Calculated properties

r²SCAN gives YGa2 (space group Cmcm) (on the lattice of ScGa2) (remark: without LO-TO splitting) an ω_max(Γ) of 274 1/cm.

PBEsol+DMFT predicts that ScTi5 (space group P-62m) (on the lattice of ScHf5) has a maximum long-time d-shell magnetic moment in the paramagnetic phase of 0.310 μ_B, a largest equal-time local magnetic moment of any d shell of 1.740 μ_B and a m*/m_band of 1.302.